Calculated properties

1. Mg1 Ni2 P2 Y1 (#164): GGA-PBEsol formation energy -0.96 eV per atom
2. KCuO (I4/mmm), +3% biaxial strain in the (001) plane, other dimensions held: r2SCAN+D3(BJ) calculated band gap 1.52 eV